Computed values

When a Zn atom (bonded to 4 O; 3.18 Å from the defect) at an O vacancy with one H 2.6 Å away (charge -1; as H on metal; the missing O was bonded to 2 In and 2 Zn; the metals nearest to the vacant site are Zn at 1.6 Å, In at 1.9 Å, In at 2.1 Å, Zn at 2.5 Å and Zn at 3.5 Å) in amorphous 2:1:1 indium-gallium-zinc oxide is calculated with LAK on r²SCAN geometries (remark: such values missed their lab check; a learned potential made the glass; metals trap two of the electrons, and in HSE06 such forms are almost never as stable as charge +1; the sign means little, as η is near 1), the ⁶⁷Zn quadrupolar coupling constant C_Q is -20.4 MHz.
We ran r²SCAN on r²SCAN+rVV10 geometries on a Br atom (bonded to H, and to Si of the surface) of intact adsorbed HBr on beta-Si3N4 (10-10) (clean surface) (adsorbate coverage of 0.76 per nm²) (remark: at best metastable, as a reacted form is lower) and found that its Bader effective charge of bromine in the ground state is -0.17 e.
When the band of the antisymmetric C-H stretch of CH3 bonded to O (2 modes per cell) at the reacting site after the step O-H* + SiMe3(OMe) → O-SiMe2(OMe)* + CH4 on amorphous SiO2 surface with 4.1 OH groups per nm² (1.5 nm² surface cell) is calculated with DFT (PBEsol) (remark: not checked against measurements; one small patch, and a learned potential made the glass; the product may have lower forms; rough, from few k-points), the IIR per cell (in-plane, x + y) is 8.4 km/mol.
We ran DD-RSH-CAM on interstitial Au in HfZrO4 in Cmmm (remark: a further charge may be stable; a lower state may be missing; the carriers may be the host's own; this method missed its lab check) and found that its highest stable charge state is 5 e and its minimum stable charge state is -1 e.
We ran RPBE on intergranular diffusion of Ge along the Σ5 (210)[001] symmetrical tilt boundary in fcc Ir (remark: the same calculation in r2SCAN missed its lab check) and found that its segregation energy relative to the most stable site in bulk Ir (negative = favourable) is -1.15 eV.
When the reaction Cd* + NH3(g) → Cd(NH3)* at a top Cd atom (originally bonded to 7 F) on CdF2(111) (1.50 nm² cell) is calculated with rev-vdW-DF2//r²SCAN+rVV10 (remark: not checked against measurements), the ligand-uptake reaction energy is -1.02 eV.
When Be_{i} migration in Ti2CN in I4_1/amd, tetragonal (chemically ordered alloy) is calculated with r2SCAN meta-GGA, the Q_Bader(Be), lowest-energy state is 1.61 e, the magnetic moment of the beryllium atom in the minimum-energy configuration is 0 Bohr magnetons, the ΔV_rel (ground state) is 8.8 Å^3, the nearest beryllium-nitrogen separation in the lowest-energy state is 1.70 Å, the nearest beryllium-carbon separation in the lowest-energy state is 1.83 Å and the nearest beryllium-titanium separation in the lowest-energy state is 2.10 Å.
When a Sn-for-Ga substitution neighboring a Ga vacancy (SnGa–VGa) in cubic gallium monoarsenide (charge -1, spin 1/2, about C1 symmetry, nucleus: As with 4 Ga at 2.45 to 2.48 Å, 4.07 Å from the atom with the most spin, the lower in isotropic coupling's size of 2 such) is calculated with HSE06 hybrid DFT (remark: probably depends on the cell's size; sensitive to the k-mesh; rough, as it's sensitive to the k-mesh), the ⁷⁵As nuclear quadrupole coupling constant is 9.99 MHz and the quadrupole asymmetry parameter is 0.42.
When MoO2Cl2 on Ge(110) terminated by one H atom per surface Ge atom (associative (non-dissociative) adsorption at 0.74 nm⁻²) is calculated with rev-vdW-DF2//r²SCAN+rVV10 (remark: not checked against measurements), the adsorption energy (negative if bound) is -0.32 eV.
When an ordered monolayer of the thiol C6HF5S (R-SH → RS* + ½ H2, R = pentafluorophenyl) on adsorbate-free Mo(110) surface is calculated with BEEF-vdW on rev-vdW-DF2 geometries (remark: not checked against measurements; a small difference, which magnifies errors), the reaction energy per additional molecule as coverage goes from 3.58 to 4.09 nm⁻² (negative if favourable) is -1.8 eV.
We ran LAK on r²SCAN geometries on an O atom (bonded to 2 In and 1 Ga; 3.82 Å from the defect) at interstitial H (charge -1; as a hydroxyl; nearest metals Zn at 2.3 Å, In at 2.5 Å, Zn at 2.5 Å, In at 2.7 Å and In at 3.0 Å) in amorphous 3:1:1 indium-gallium-zinc oxide (remark: such values missed their lab check; a learned potential made the glass; metals trap two of the electrons, and in HSE06 such forms are almost never as stable as charge +1) and found that its C_Q (e²qQ/h) of ¹⁷O is 5.13 MHz.
When an O atom (bonded to 1 In and 3 Zn; 2.93 Å from the defect) at an O vacancy (charge 0; the missing O was bonded to 2 In and 2 Zn; nearest metals Zn at 1.7 Å, In at 1.9 Å, In at 2.3 Å, Zn at 2.3 Å and Zn at 2.9 Å) in amorphous In-Zn mixed oxide with a molar In-to-Zn ratio of 1:5 is calculated with r2SCAN meta-GGA (remark: such values missed their lab check; a learned potential made the glass; it may ionize in a larger cell), the C_Q (e²qQ/h) of ¹⁷O is -1.89 MHz and the η (EFG) is 0.82.